Simulation summary

scandium trialuminide [Pm-3m], 0.2 atomic percent excess scandium by r2SCAN + dilute-defect thermodynamics (remark: this method missed its lab check on diffusion in compounds; a lower path may exist) => effective activation energy for Sc vacancy-mediated diffusion at 300 °C (formation + migration) 6.47 eV, effective activation energy for divacancy-mediated diffusion at 300 °C (formation + migration) 5.33 eV